Within r2SCAN+D3, Sr<sub>2</sub>CdCl<sub>4</sub>F<sub>2</sub> in No. 115 is found to have a formation energy of -2.9 eV/atom.

Sc<sub>2</sub>NCl in No. 194 was studied in r2SCAN+rVV10, where its formation energy equals -1.9 eV/atom.

FeOCl-type ZrNI was studied in rev-vdW-DF2, where its calculated VBM–CBM gap equals 1.2 eV.

Within r2SCAN+rVV10, LiAlCl<sub>4</sub> in No. 13 is found to have a formation energy of -1.9 eV/atom.

AgSn<sub>4</sub>Te<sub>4</sub>I in No. 156 was studied in r2SCAN+rVV10, where its volume equals 33 Å³ per atom.

LiAl<sub>2</sub>B<sub>4</sub> in No. 71 was studied in r2SCAN, where its energy relative to competing phases equals 4 meV atom⁻¹ and its DOS at the Fermi level equals 0.12 per eV per atom.

In<sub>2</sub>Al<sub>2</sub>Sb<sub>2</sub>O<sub>7</sub> in No. 164 was studied in a calculation of effective masses (r2SCAN on HSE06's structure, without spin-orbit coupling), where its direction-averaged hole mass equals 6.18 m_e, its electron effective mass for density of states calculations equals 0.88 m_e, its electron effective mass in the lightest direction equals 0.51 m_e, its heaviest principal electron mass equals 0.67 m_e, its energy of the next band above the CBM at the same k-point, relative to the CBM equals 1.08 eV and its hole DOS mass equals 18.10 m_e.

Within r2SCAN, Li<sub>3</sub>PdHF<sub>2</sub> in No. 156 is found to have a volume of 10 Å³ per atom.

YBi2Te in P4/nmm was studied in r2SCAN+rVV10, where its solar absorptivity of a planar surface equals 32 %, its localised surface plasmon Q factor (−ε<sub>1</sub>/ε<sub>2</sub>) for 633 nm light equals 0.63 and its reflectance at 633 nm equals 68 %.

Within r2SCAN, BaCu2As2 in P4/nmm is found to have an energy width of the hyperbolic regime of 0.12 eV, a C* of 13, a perceptual lightness L* of 61, a CIELAB a* of 3, a CIE b* of -13 and a lowest plasma energy E<sub>p</sub> over electric-field directions of 2.28 eV.

Within PBEsol, at 300 K with vibrations, Th3P4-type Th<sub>3</sub>As<sub>4</sub> is found to have a PBEsol volume at 300 K including vibrational effects of 24.41 Å³ per atom.

Within r2SCAN, TaOsSb in No. 216 is found to have a formation energy of -0.3 eV/atom.